DFT results

When copper gallium telluride in C2/m is calculated with r²SCAN, the mean bond length between the Cu site and its 6 nearest neighbours is 2.774 angstrom.